Computed values

compound	symmetry	functional	ρλ along the worst axis [×10⁻¹⁶ Ω m²]
rhombohedral Zr4RhIr2	R-3m	r²SCAN	13.3
tetragonal ZrCoRhSi2	I-4m2	r²SCAN	21.3
rhombohedral ZrSnS2	R-3m	r²SCAN	24.2
orthorhombic Sr6RhPd	Amm2	r2SCAN+rVV10	46.8